- Mg<sub>4</sub>Na<sub>4</sub>PSb<sub>3</sub> [Cm], Sb<sub>P</sub> (q = 0), 48-atom cell, from the pure elements: PET-OMat-S (machine-learned potential) defect formation energy 0.08 eV
- bcc molybdenum: PBEsol lattice constant a 3.132 Å, density 10.38 g/cm³, mean distance to the nearest neighbour 2.712 Å, mean distance from Mo to its 8 nearest neighbours 2.712 Å [experimental value: a = 3.15 Å, density = 10.2 g/cm³ (bc cubic, 293 K)]